Simulation summary

## zirconium disilicide in Cmcm, no. 63, interstitial He diffusion, ∥ [001], fastest axis
RPBE + harmonic transition-state theory on rescaled r2SCAN geometries and vibrations results
remark: not checked against measurements; most of the impurity would be trapped at vacancies, so a measured diffusivity would be lower; reaching this path from the most stable site may cost more
log10 of the diffusion coefficient in m²/s at 100 °C: -22.7
log10 of the diffusion coefficient in m²/s at 400 °C: -15.3
log10 of the diffusion coefficient in m²/s at 800 °C: -11.7
diffusion activation energy Q (from the slope of the Arrhenius plot at 400 °C): 1.25 eV
log₁₀ of the diffusivity prefactor in m²/s at 400 °C: -6.0

## vanadium in Im-3m, no. 229, interstitial Cl diffusion
PBEsol + harmonic transition-state theory on rescaled r2SCAN geometries and vibrations results
remark: not checked against measurements; run without spin, though r2SCAN would give the crystal moments
log10 of the diffusion coefficient in m²/s at 100 °C: -16.4
log10 of the diffusion coefficient in m²/s at 400 °C: -12.1
log10 of the diffusion coefficient in m²/s at 800 °C: -10.1
diffusion activation energy Q (from the slope of the Arrhenius plot at 400 °C): 0.71 eV
log₁₀ of the diffusivity prefactor in m²/s at 400 °C: -6.8

## tantalum nitride in P-62m, no. 189, interstitial B diffusion, B on the N site with that atom kicked out in the ground state, along the fastest diffusion direction, [001]
PBEsol + harmonic transition-state theory on rescaled r2SCAN geometries and vibrations results
remark: not checked against measurements; one saddle of the network is mostly a move of host atoms, with an assumed prefactor; most of the impurity would be trapped at vacancies, so a measured diffusivity would be lower
log10 of the diffusion coefficient in m²/s at 100 °C: -46.7
log10 of the diffusion coefficient in m²/s at 400 °C: -28.8
log10 of the diffusion coefficient in m²/s at 800 °C: -20.5
diffusion activation energy Q (from the slope of the Arrhenius plot at 400 °C): 2.98 eV
log₁₀ of the diffusivity prefactor in m²/s at 400 °C: -6.5

## tungsten in Im-3m, no. 229, interstitial Ar diffusion
PBEsol + harmonic transition-state theory on rescaled r2SCAN geometries and vibrations results
remark: not checked against measurements; the small cell strains the interstitial, raising its energy; the small cell strains the saddle, raising its energy; most of the impurity would be trapped at vacancies, so a measured diffusivity would be lower
log10 of the diffusion coefficient in m²/s at 100 °C: -10.8
log10 of the diffusion coefficient in m²/s at 400 °C: -9.2
log10 of the diffusion coefficient in m²/s at 800 °C: -8.4
diffusion activation energy Q (from the slope of the Arrhenius plot at 400 °C): 0.27 eV
log₁₀ of the diffusivity prefactor in m²/s at 400 °C: -7.1

## palladium silicide in P-62m, no. 189, interstitial Cl diffusion, mechanism: Cl kicks out Pd en route, along the slowest direction, essentially isotropic
RPBE + harmonic transition-state theory on rescaled r2SCAN geometries and vibrations results
remark: not checked against measurements; the whole cell distorts at a saddle, so it may depend much on the cell's size; the small cell strains the saddle, raising its energy; the barrier within one plane is at rougher settings; one hop wasn't confirmed by a DFT saddle, so a barrier may be higher; a lower path may have been missed
log10 of the diffusion coefficient in m²/s at 100 °C: -32.5
log10 of the diffusion coefficient in m²/s at 400 °C: -20.7
log10 of the diffusion coefficient in m²/s at 800 °C: -15.5
diffusion activation energy Q (from the slope of the Arrhenius plot at 400 °C): 1.86 eV
log₁₀ of the diffusivity prefactor in m²/s at 400 °C: -6.8

## titanium aluminide in P4/mmm, no. 123, interstitial Cl diffusion, ∥ [001], fastest axis
r2SCAN + harmonic transition-state theory results
remark: not checked against measurements; run without spin, though r2SCAN would give the crystal moments; most of the impurity would be trapped at vacancies, so a measured diffusivity would be lower
log10 of the diffusion coefficient in m²/s at 100 °C: -28.7
log10 of the diffusion coefficient in m²/s at 400 °C: -18.4
log10 of the diffusion coefficient in m²/s at 800 °C: -13.6
diffusion activation energy Q (from the slope of the Arrhenius plot at 400 °C): 1.71 eV
log₁₀ of the diffusivity prefactor in m²/s at 400 °C: -5.6